tetragonal Ag2BeGeO4 in I-4 / r2SCAN meta-GGA / r2SCAN-BTE phonon thermal conductivity at room temperature, maximised over all directions 1.94 W/m-K